Calculated properties

[r2SCAN+rVV10] intermetallic LaPdCuZn in No. 160: density of states within about 0.2 eV of the Fermi energy = 0.572 states/eV per atom, avg. Fermi velocity v_F = 5.189 10⁵ m/s
[HSE06 hybrid DFT] Fe2Si8As3P5 in P1, P1 order with 42% unlike pairs: calculated VBM–CBM gap = 1.77 eV